When beta-molybdenum monoboride (No. 63) (+3.6% (100) biaxial strain, out-of-plane dimension fixed) is calculated with r²SCAN, the lowest ω_opt(Γ) (< 0 if imaginary) is 176.3 cm-1.